DFT results

vdW-DF3-opt2 predicts that rhombohedral Sc$_{3}$AsTe$_{2}$ [R$\bar{3}$m, rhombohedral] has a cell volume per atom of 23.2 Å^3/atom.
DFT-r2SCAN predicts that triclinic Hf$_{7}$SiO$_{16}$ [P1, triclinic] has a cell volume per atom of 11.2 Å^3/atom.
Boltzmann equation in r²SCAN+rVV10 gives monoclinic Mn$_{3}$AgCl$_{8}$ [C2/m, monoclinic] a mean fractional phonon linewidth ⟨Γ/ω⟩ at T = 300 K from vdW-corrected r²SCAN of 11.5 %.
r²SCANh gives ZrBi$_{12}$O$_{20}$ sillenite a calculated minimum direct energy gap of 3.88 eV, a calculated SOC-corrected band gap of 3.15 eV, a ρ$_{calc}$ of 9.01 g/cm3 and a decomposition energy (negative if stable) of 28 meV/atom.